Simulation summary

[r²SCAN with half a core hole] amorphous InGaZnO4 (cooled at 270 K/ps), O atom (neighbours Ga at 1.84 Å (which has 4 O), Zn at 1.98 Å (4 O), Zn at 2.15 Å (4 O), In at 2.20 Å (5 O)), defect-free, quenched sample 2, 1 eV broadening, energy scale calibrated to ZnO's measured peak (remark: such values missed their lab check; a learned potential made the glass): O K-edge absorption onset at a cross section of 0.25 Mb = 532.14 eV, spectral centroid E_c of the oxygen K-edge absorption in the range 528 to 548 eV = 539.09 eV, location of the 1st of 4 maxima in the O K-edge absorption cross-section = 534.4 eV, energy of the 2nd of 4 peaks in the O K-edge XANES = 538.3 eV, O K-edge absorption peak energy (3rd of 4 peaks) = 543.6 eV, energy of the 4th of 4 peaks in the oxygen K-edge X-ray absorption spectrum = 547.3 eV